1. 3C-SiC [F$\bar{4}$3m], germanium substituting for carbon, neutral, 1e20 defects/cm³: PBEsol (partly with r²SCAN force constants) + T-matrix and Boltzmann transport (remark: the same calculation in r2SCAN missed its lab check; may not be converged in the phonon mesh) lattice thermal conductivity κ$_{L}$ at room temperature for a boundary mean free path of 20 nm 28.5 W/(m·K), lattice thermal conductivity κ$_{L}$ at room temperature for a boundary mean free path of 100 nm 60.6 W/(m·K), lattice thermal conductivity κ$_{L}$ at room temperature for a boundary mean free path of 1000 nm 99.1 W/(m·K)
2. polar orthorhombic (Pca21) Hf0.5Zr0.5O2 with Er on 6.25% of the cation sites and compensating vacancies on 1.56% of the O sites, (001) film at -2% biaxial strain, one quasi-random Hf15Zr15Er2O63 cell, single domain, axis 1 the long one and 3 along the polarization as counted from fluorite: r²SCAN+rVV10 e33 (clamped-ion) 0.64 C m⁻², e33 (internal-strain contribution) -1.53 C m⁻², clamped-ion elastic constant C33 450 GPa
3. a-Si$_{3}$N$_{4}$ surface bearing 4.3 NH$_{2}$ groups and 4.3 NH groups per nm², ethanethiol adsorbed, 1.16 nm² cell: transition-state theory on rev-vdW-DF2//r²SCAN+rVV10 (remark: not checked against measurements; one patch of a glass that a learned potential made; the slab has a lower form) activation energy for molecular desorption from the Arrhenius equation at 250 °C 0.52 eV, log10 of the rate coefficient for molecular desorption in s⁻¹ at 150 °C 10.3, log10 of the rate coefficient for molecular desorption in s⁻¹ at 250 °C 11.5, log10 of the rate coefficient for molecular desorption in s⁻¹ at 350 °C 12.3, log10 of the rate coefficient for molecular desorption in s⁻¹ at 450 °C 12.8
4. non-crystalline Ga$_{2}$O$_{3}$, reaction Ga-O + H2O → Ga-OH + H-O of one molecule with one Ga-O bond, at one 1.79 Å bond picked for a low product, with the attacked Ga bonded to 4 O, and the leaving O to 2 Ga at an angle of 103° to the bond: r²SCAN+rVV10 (remark: a learned potential made the glass; other bonds change too) zero-point vibrational energy correction for the pre-reactive complex with respect to the separated molecule and glass 0.08 eV
5. vacuum-separated Hf$_{0.5}$Zr$_{0.5}$O$_{2}$ (001) slab containing 6 cation layers and constructed from the monoclinic structure (space group P21/c), Hf and Zr in alternate planes, 2×1 cell, bare: r²SCAN+rVV10 (remark: not checked against measurements) mean cation–O bond length for 2-coordinate O on the lower-vacuum-level side 2.03 Å, average Bader charge of O bonded to 2 cations at the surface with the lower vacuum level -1.28 e, mean cation–O bond length for 3-coordinate O on the lower-vacuum-level side 2.06 Å, average Bader charge of O bonded to 3 cations at the surface with the lower vacuum level -1.28 e, mean cation–O bond length for 4-coordinate O on the lower-vacuum-level side 2.24 Å, average Bader charge of O bonded to 4 cations at the surface with the lower vacuum level -1.37 e
6. amorphous In-Ga-Zn oxide (In:Ga:Zn = 1:1:4), O atom (bonded to 2 In and 2 Zn; 2.78 Å from the defect) at an O vacancy holding one H (charge +1; as H on metal; the missing O was bonded to 1 In and 3 Zn; nearest metals Zn at 1.9 Å, Zn at 1.9 Å, Zn at 1.9 Å, In at 2.4 Å and Zn at 3.4 Å): LAK on r²SCAN geometries (remark: such values missed their lab check; a learned potential made the glass; the sign means little, as η is near 1) electric quadrupole coupling constant C_Q of the O-17 nucleus -2.09 MHz
7. gaseous tetrakis(trifluorophosphine)nickel (Ni(PF3)4), Ni atom (bonded to 4 P), isolated molecule: PBEsol ΔSCF on r²SCAN+rVV10 geometries (remark: its lab check passed, but lacked some of these elements; its calibration, in a metal, may not carry over; less sure for a transition metal in a compound) binding energy E$_{b}$ of the nickel 2p3/2 level with respect to the vacuum level on a scale anchored to one measured peak 861.83 eV
8. Mo1 Si2 [I4/mmm], diffusion of interstitial gold: DFT-r2SCAN (remark: not checked against measurements; may not be converged with the cell's size) formation energy of the highest transition state for Au migration, referenced to bulk Au 7.40 eV
9. Au [Fm-3m], free-standing 0.95 nm thick (111) film, 4 atomic layers, 300 K, current along [10-1]: RPBE on rescaled r²SCAN geometries (remark: not checked against measurements) width-normalized ballistic conductance 11.5 G₀/nm, area-specific ballistic conductance G$_{bal}$/A 0.918 ×10¹⁵ S/m², ballistic conductance per unit area relative to bulk 1.05, conductivity ratio σ/σ$_{bulk}$ assuming equal, constant relaxation times 1.03
10. InGaZnO$_{4}$ quenched into the amorphous state at 270 K ps⁻¹, O atom (bonded to 1 In, 2 Ga and 1 Zn; 2.85 Å from the defect) at interstitial H (charge -1; as a hydroxyl; nearest metals Ga at 2.5 Å, Zn at 2.6 Å, Ga at 2.6 Å, In at 2.8 Å and Ga at 3.0 Å): HSE06 on r²SCAN geometries (remark: such values missed their lab check; a learned potential made the glass; metals trap two of the electrons, and in HSE06 such forms are almost never as stable as charge +1; includes a lasting rearrangement of the glass) electric quadrupole coupling constant C_Q of the O-17 nucleus 3.40 MHz
11. amorphous SiBCN network in which 8% of the atoms are hydrogen (simulation cell Si$_{28}$B$_{24}$N$_{54}$C$_{8}$H$_{10}$), one N2 molecule, at one cell's lowest site, centred 3.14 Å from the nearest atom of the undisturbed glass, closest contact N to H 2.78 Å: PBE0-D3(BJ) on r²SCAN+rVV10 geometries (remark: not checked against measurements; the glass is a bond-switching model; for the intact gas, which may also react with the glass) solution energy E$_{sol}$ (gas-phase reference, negative = bound) -0.36 eV
12. antiparallel bilayer of WSi2N4 in AbBcBbA AcCbCcA stacking, sites lettered from the bottom, anions in capitals: optB86b-vdW (remark: not checked against measurements; sensitive to the choice of valence shells) energy relative to AbBcBbA BaAcAaB stacking 75.76 meV per unit cell, vertical distance between the nearest atomic planes of adjacent layers 3.451 Å
13. wurtzite GaN with In on 41.7% of the cation sites, stress-free, one quasi-random Ga28In20N48 cell, single domain: DFT-HSE06 (remark: the same calculation in r2SCAN+rVV10 missed its lab check) piezoelectric charge coefficient (d33) 4.3 pm/V, piezoelectric charge coefficient (d31) -2.2 pm/V, piezoelectric charge coefficient (d15) -4.5 pm/V, effective piezoelectric coefficient d33,f of a clamped film along c 3.00 pm/V
14. α-cristobalite SiO2(101) with 4.9 single silanols per nm², reaction O-H* + SiMe3Cl + pyridine → O-SiMe3* + pyridine·HCl (first ligand exchange), 1.63 nm² cell: r²SCAN+rVV10 zero-point energy correction to the activation energy from the adsorbed state 0.00 eV, zero-point correction to E$_{TS}$, with the separated reactants as the zero of energy 0.01 eV, zero-point correction to the co-adsorption energy of both molecules before reaction 0.01 eV, change in zero-point energy from the separated reactants to the separated products -0.09 eV
15. a single C adatom on bare TiN(100): r²SCAN+rVV10 (remark: this method missed its lab check on barriers) adatom migration barrier for hopping in the most favourable direction 1.536 eV
16. KCu4Sb2 [R-3m], r2SCAN structure: r²SCAN + spin-orbit coupling ρ₀λ product along a (constant mean free path approximation) 15.4 ×10⁻¹⁶ Ω m², product of bulk resistivity and electron mean free path for current along c, with constant mean free path 2800 ×10⁻¹⁶ Ω m², resistivity times electron mean free path (same λ for all states, from the directional mean of the conductivity) 23.0 ×10⁻¹⁶ Ω m²